LAK on r²SCAN geometries gives a Zn atom (bonded to 3 O and 1 H; to 4 O without the defect; 1.89 Å from the defect) at an O vacancy holding one H (charge -1; as H on metal; the missing O was bonded to 2 Ga and 1 Zn; nearest metals Zn at 1.8 Å, Ga at 1.9 Å, Ga at 2.1 Å, Zn at 2.7 Å and Ga at 3.4 Å) in amorphous Ga-Zn-O with Ga:Zn = 1:2 (remark: such values missed their lab check; a learned potential made the glass; metals trap two of the electrons, and in HSE06 such forms are almost never as stable as charge +1) a C_Q (e²qQ/h) of ⁶⁷Zn of 39.8 MHz. HSE06 on r²SCAN geometries predicts that a Zn atom (neighbours O at 1.97, 1.99 and 2.06 Å; H at 1.63 Å; nearest metal Zn at 2.81 Å; 1.63 Å from the defect) at interstitial H (charge -1; as H on metal; nearest metals Zn at 1.6 Å, Zn at 1.7 Å, Zn at 2.8 Å, Zn at 2.8 Å and Ga at 3.0 Å) in amorphous In-Ga-Zn oxide (In:Ga:Zn = 2:1:3) (remark: such values missed their lab check; a learned potential made the glass; usually not the lowest form at this charge) has a C_Q (e²qQ/h) of ⁶⁷Zn of 15.5 MHz and an EFG tensor asymmetry of 0.13. HSE06 on r²SCAN geometries gives a Zn atom (bonded to 4 O; 3.66 Å from the defect) (the higher in coupling of 2 such) at interstitial H (charge +1; as a hydroxyl; nearest metals Zn at 2.3 Å, Zn at 2.4 Å, Zn at 2.5 Å, Zn at 2.8 Å and In at 3.3 Å) in amorphous In-Zn-O with In:Zn = 1:3 (remark: such values missed their lab check; a learned potential made the glass; includes a lasting rearrangement of the glass) a C_Q (e²qQ/h) of ⁶⁷Zn of 24.5 MHz. r2SCAN gives a Zn atom (bonded to 4 O; 3.07 Å from the defect) at an O vacancy holding one H (charge -1; as H on metal; the missing O was bonded to 4 Zn; nearest metals Zn at 1.6 Å, Zn at 1.8 Å, Zn at 2.1 Å, Zn at 2.3 Å and Zn at 3.1 Å) in amorphous Ga-Zn-O with Ga:Zn = 1:5 (remark: such values missed their lab check; a learned potential made the glass; it may ionize in a larger cell; metals trap two of the electrons, and in HSE06 such forms are almost never as stable as charge +1) a C_Q (e²qQ/h) of ⁶⁷Zn of 29.2 MHz and an EFG tensor asymmetry of 0.50.